Computed values

Compound; Symmetry; Case; Functional; Remark; Result
the aqueous cleavage of the Ge-O bond of GeF3-OSi(OH)3 (a cluster model of a silicate of Ge) by acid hydrolysis with H3O⁺; -; 3 further explicit waters, etchant at 1 mol/L, associative path; LC-ωPBE-D3(BJ)/SMD//B3LYP-D4; this method missed its lab check; "G(TS4) − G(separated reactants), Ge-O breaks, 2 H transfers, 25 °C 29.4 kJ mol⁻¹; Gibbs free energy change from the separated reactants to the product complex at 25 °C 0.0 kJ mol⁻¹"
reaction Ni(acac)2* → Ni(acac)* + acac* on Ni/Si-terminated NiSi(111) precovered with 2.6 N(CH3)2 per nm²; -; 1.54 nm² cell, acac: acetylacetonate; r2SCAN+rVV10//rev-vdW-DF2; "the same calculation in rev-vdW-DF2 missed its lab check on clean surfaces' barriers; the layer rearranges into a higher form than its reference, and a lower one may exist; a lower path may have been missed; any barrier to entering the layer is left out; DFT didn't follow the whole path; the top lies below the separated reactants or products"; Ea,app (from the gas-phase reactant) -1.41 eV
HfSiO4; I41/amd; Ti on Hf's site next to a vacancy of O, charge +1, spin 1/2, about Cs symmetry, nucleus: O with 1 Si at 1.65 Å, 1 Hf at 2.19 Å and 1 Ti at 2.19 Å, 2.19 Å from the atom with the most spin; r2SCAN on HSE06 geometries; -; net spin within the atom's Voronoi cell 0.022 electrons
step in which adsorbed CH3C(CH)(O)O and adsorbed O react to give adsorbed CH3C(C)(O)O and adsorbed OH on Ir(100); -; -; harmonic transition-state theory on RPBE//rev-vdW-DF2; -; "log10(kf/s⁻¹) at 200 °C, per site at unit coverages 5.5; log10(kf/s⁻¹) at 300 °C, per site at unit coverages 6.8; log10(kf/s⁻¹) at 400 °C, per site at unit coverages 7.8; log₁₀(k_−1/s⁻¹), reverse step, per site with θ = 1 for each reacting adsorbate, T = 300 °C 6.3"
P_Si defect near the polar-face SiO2/4H-SiC interface; -; 0.8 Å into the 4H-SiC from interface 1, the Si face, (0001), of 4H-SiC against SiO2; HSE06 hybrid DFT; "one site in one model; one charge is only metastable; this method missed its lab check"; +1/0 CTL referenced to the 4H-SiC VBM 3.17 eV
EtSH adsorbed on α-cristobalite SiO2(101) with 4.9 Si-H per nm²; -; coverage 0.61 per nm², intact; RPBE-D3//r2SCAN+rVV10; not checked against measurements; adsorption energy (negative if bound) -0.33 eV
β-Si3N4(0001) with 6.0 OH and 6.0 NH per nm²; -; etch step (*N)2(*NH)Si(OH) + HF(g) + NH3(g) → (*N)2SiF(OH)···*NH2 + NH3(g) (HF adding across the Si-N back bond (to *NH), with NH3 as the proton's relay), 1.50 nm² cell; rev-vdW-DF2//r2SCAN+rVV10; "r2SCAN+rVV10 missed its lab check on barriers; a higher saddle may lie on the way; a lower path may exist; the saddle covers only a later part of the step; the saddle covers only part of the step; the surface is metastable, as it has a lower form"; reverse activation energy from an intermediate 0.88 eV
A-lanthanum oxide; -; nearest-neighbor H_i–Hf_La pair, charge +2, on the O site with 4 La at 2.37 to 2.45 Å, atom: Hf with 5 O at 2.01 to 2.12 Å and 1 H at 2.51 Å, part of the defect; r2SCAN meta-GGA; -; ground-state q_Bader(Hf) 2.50 e
Hf0.5Zr0.5O2:(Y,V) in the polar Pca2₁ phase, on 9.38% and 9.38% of cation sites respectively; -; stress-free, one quasi-random Hf13Zr13Y3V3O64 cell; r2SCAN+rVV10; the polar phase is strongly distorted; "crystal volume per cation-sublattice site 34.12 Å3; average anion off-centering along the polar direction, relative to the fluorite sites 0.186 Å"
arsenic vacancy near the interface between Al2O3 and Ga-terminated GaAs(001); -; 4.7 Å into the GaAs from interface 1, the upper cation-terminated (001) face of GaAs against Al2O3, at a site bonded to 4 Ga; HISS; "one site in one model; the defect moves or rebonds away from this site; the same calculation in HSE06 missed its lab check"; energy of the -1/-3 transition level relative to the valence-band edge of GaAs 1.01 eV
an antiparallel bilayer of CdCl2 on HfSe2 in AbC BaC stacking; -; sites lettered from the bottom, anions in capitals, strained to a common lattice; HSE06-D3(BJ) on r2SCAN+rVV10 geometries; not checked against measurements; electrostatic potential step Δφ across the slab (vacuum above minus below) 34.1 mV
bare rutile TiO2(110); -; ordered monolayer of the thiol C11H25NS (R-SH → RS* + H*, R = 11-aminoundecyl, H* on a surface anion), 5.23 molecules per nm², 2 per cell; rev-vdW-DF2; "this kind of calculation missed its lab check; sensitive to the slab's thickness; such tilts were far too large; not every molecule is bonded to the surface; protons moved, so the layer isn't quite the equation's product"; mean θ_tilt (tail axis to surface normal) 27.5 degrees
amorphous In-Ga oxide (In:Ga = 2:1); -; O atom (neighbours Ga at 1.83 Å (which has 4 O), In at 2.12 Å (6 O), In at 2.18 Å (6 O)), defect-free, quenched sample 1, 1 eV broadening, energy scale calibrated to ZnO's measured peak; r2SCAN with half a core hole; "such values missed their lab check; a learned potential made the glass"; "leading-edge position of the O K-edge XAS at σ_abs = 0.25 Mb 531.80 eV; O K-edge XAS centroid (528–548 eV) 538.62 eV; O K-edge XAS peak position (1st of 3 peaks) 533.2 eV; position of the 2nd of 3 oxygen K-edge absorption peaks 536.9 eV; energy of the 3rd of 3 peaks in the O K-edge XAS spectrum 539.3 eV"
amorphous InGaZnO_x (In/Ga/Zn molar ratio 3/2/1); -; "O atom (bonded to 2 In and 1 Ga; 3.16 Å from the defect) at an O vacancy holding one H (charge +1; as H on metal; the missing O was bonded to 3 In and 1 Ga; nearest metals In at 2.1 Å, In at 2.3 Å, In at 2.3 Å, Ga at 2.4 Å and Ga at 3.7 Å)"; LAK on r2SCAN geometries; "such values missed their lab check; a learned potential made the glass"; ¹⁷O C_Q 4.63 MHz
TiN(111)/orthorhombic Hf0.5Zr0.5O2/TiN(111) stack; -; "added O atom (bonded to 6 Ti at 2.21 to 2.24 Å; 3.5 Å into the electrode from the electrode's outer plane that the polarization points towards) at O on N's site (3.5 Å into the electrode from the electrode's outer plane that the polarization points towards) in a stack"; PBEsol ΔSCF on r2SCAN geometries; "atoms' shifts narrowly missed their lab check; one small model of the interface; the stack's own moments are left out"; O 1s CEBE (zero at EF, scale calibrated to one measured line) 531.37 eV
4H-silicon carbide; -; nearest-neighbor H_i–Si_C pair, on the quasi-cubic site of C, net spin 0 μB at charge +1 and 1 μB at charge 0, in a metastable form at charge 0; r2SCAN meta-GGA; one charge is never the lowest (negative U); "ΔQ (+1/0) 0.91 amu^½ Å; largest atomic displacement between the +1 and 0 charge states 0.32 Å"